Calculated properties

| Compound | Functional | Remark | Result |
|---|---|---|---|
| amorphous Fe67Zr20Co13 | DFT (r2SCAN) | a learned potential made the glass | harmonic cV at 500 K 0.383 J/g·K; harmonic cV at 600 K 0.386 J/g·K |
| non-crystalline Si0.56Al0.23B0.21O0.89N0.593 | r2SCAN+rVV10 | a learned potential made the glass | harmonic cV at 500 K 1.02 J/g·K; harmonic cV at 600 K 1.09 J/g·K |
| non-crystalline Ge39Se53S8 | r2SCAN+rVV10 | a learned potential made the glass | harmonic cV at 500 K 0.335 J/g·K; harmonic cV at 600 K 0.337 J/g·K |
| amorphous Si80B20 oxynitride with 29% N | r2SCAN+rVV10 | a learned potential made the glass | harmonic cV at 500 K 1.01 J/g·K; harmonic cV at 600 K 1.08 J/g·K |
| amorphous Bi61Al32Ge7 oxide | r2SCAN+rVV10 | a learned potential made the glass | harmonic cV at 100 K 0.145 J/g·K; harmonic cV at 150 K 0.199 J/g·K; harmonic cV at 200 K 0.240 J/g·K; harmonic cV at 250 K 0.272 J/g·K; harmonic cV at 300 K 0.295 J/g·K; harmonic cV at 400 K 0.325 J/g·K |
| amorphous B58Al42 oxide | r2SCAN+rVV10 | a learned potential made the glass | harmonic cV at 500 K 1.13 J/g·K; harmonic cV at 600 K 1.21 J/g·K |
| non-crystalline 74.3Al2O3-9.5B2O3-6.7Li2O-9.5SiO2 (mol%) | r2SCAN+rVV10 | a learned potential made the glass | harmonic cV at 100 K 0.240 J/g·K; harmonic cV at 150 K 0.417 J/g·K; harmonic cV at 200 K 0.575 J/g·K; harmonic cV at 250 K 0.707 J/g·K; harmonic cV at 300 K 0.812 J/g·K; harmonic cV at 400 K 0.962 J/g·K |
| non-crystalline Si42.1N50.2H7.7 (ρ = 2.9 g/cm³) | r2SCAN+rVV10 | a learned potential made the glass | harmonic cV at 500 K 0.997 J/g·K; harmonic cV at 600 K 1.07 J/g·K |
| non-crystalline 59.4SiO2-14.3La2O3-26.3BaO (mol%) | r2SCAN+rVV10 | a learned potential made the glass | harmonic cV at 500 K 0.522 J/g·K; harmonic cV at 600 K 0.546 J/g·K |
| non-crystalline Si0.84B0.16O0.364N1.037 | r2SCAN+rVV10 | a learned potential made the glass | harmonic cV at 500 K 0.992 J/g·K; harmonic cV at 600 K 1.07 J/g·K |
| amorphous As16Se84 | r2SCAN+rVV10 | a learned potential made the glass | harmonic cV at 100 K 0.230 J/g·K; harmonic cV at 150 K 0.269 J/g·K; harmonic cV at 200 K 0.288 J/g·K; harmonic cV at 250 K 0.298 J/g·K; harmonic cV at 300 K 0.304 J/g·K; harmonic cV at 400 K 0.310 J/g·K |
| a-Fe70Hf20W10 | DFT (r2SCAN) | a learned potential made the glass; some cells are partly ordered | harmonic cV at 100 K 0.165 J/g·K; harmonic cV at 150 K 0.210 J/g·K; harmonic cV at 200 K 0.232 J/g·K; harmonic cV at 250 K 0.244 J/g·K; harmonic cV at 300 K 0.251 J/g·K; harmonic cV at 400 K 0.258 J/g·K |
| non-crystalline 22.1Ga2O3-20.7In2O3-30SnO2-27.1ZnO (mol%) | r2SCAN+rVV10 | a learned potential made the glass | harmonic cV at 500 K 0.483 J/g·K; harmonic cV at 600 K 0.499 J/g·K |
| amorphous Sn56Zn44 oxide | r2SCAN+rVV10 | a learned potential made the glass | harmonic cV at 100 K 0.179 J/g·K; harmonic cV at 150 K 0.263 J/g·K; harmonic cV at 200 K 0.328 J/g·K; harmonic cV at 250 K 0.375 J/g·K; harmonic cV at 300 K 0.410 J/g·K; harmonic cV at 400 K 0.454 J/g·K |
| amorphous W55B40Ta5 | DFT (r2SCAN) | a learned potential made the glass | harmonic cV at 100 K 0.0972 J/g·K; harmonic cV at 150 K 0.126 J/g·K; harmonic cV at 200 K 0.147 J/g·K; harmonic cV at 250 K 0.163 J/g·K; harmonic cV at 300 K 0.175 J/g·K; harmonic cV at 400 K 0.190 J/g·K |
| non-crystalline 86.4SiO2-13.6Na2O (mol%) | r2SCAN+rVV10 | a learned potential made the glass; the cells have voids | harmonic cV at 500 K 0.995 J/g·K; harmonic cV at 600 K 1.05 J/g·K |